Computed values

the first transition state in the aqueous oxidation of the In-As bond of In(OH)2(H2O)-AsH2 (a cluster model of InAs) by Cl2 (3 further explicit waters, etchant at 1 mol/L, multistep oxidation; at this point: In-Cl forms, As-Cl forms and Cl-Cl breaks) was studied in ωB97M-V/SMD//B3LYP-D4, where its WBI of the In–As bond to the leaving group equals 0.88, its q_IAO(central In) equals 1.28 e and its leaving-arsenic IAO charge equals -0.08 e. Within ωB97M-V/SMD//B3LYP-D4, the second reaction intermediate of In-As bond breaking in the wet etching of InAs by aqueous HF2⁻ (cluster model In(OH)2(H2O)-AsH2) (3 further explicit waters, etchant at 1 mol/L, a path on which the metal first binds the new group; at this point: with the bond whole and a new group other than water on the metal) is found to have a WBI of the In–As bond to the leaving group of 0.45, a q_IAO(central In) of 1.46 e, a leaving-arsenic IAO charge of 0.28 e and a bond order (Wiberg) of the new In–F linkage of 0.36. the third transition state in the aqueous cleavage of the In-As bond of In(OH)2(H2O)-AsH2 (a cluster model of InAs) by acetic acid (3 further explicit waters, etchant at 1 mol/L, a path on which the metal first binds the new group; at this point: In-O breaks) was studied in ωB97M-V/SMD//B3LYP-D4, where its WBI of the In–As bond to the leaving group equals 0.55, its q_IAO(central In) equals 1.46 e and its leaving-arsenic IAO charge equals 0.31 e. Within ωB97M-V/SMD//B3LYP-D4, the TS2 structure for aqueous-phase In–As scission of InCl2(H2O)-AsH2 (a molecular model of InAs) by the OH⁻ anion (3 further explicit waters, etchant at 1 mol/L, hydrolysis; at this point: In-As breaks) is found to have a WBI of the In–As bond to the leaving group of 0.14, a q_IAO(central In) of 1.28 e and a leaving-arsenic IAO charge of 0.16 e. the first intermediate in the aqueous cleavage of the In-As bond of In(OH)2(H2O)-AsH2 (a cluster model of InAs) by acetic acid (3 further explicit waters, etchant at 1 mol/L, a path on which the metal first binds the new group; at this point: with the bond whole and a new group other than water on the metal) was studied in ωB97M-V/SMD//B3LYP-D4, where its WBI of the In–As bond to the leaving group equals 0.96, its q_IAO(central In) equals 1.28 e and its leaving-arsenic IAO charge equals -0.15 e.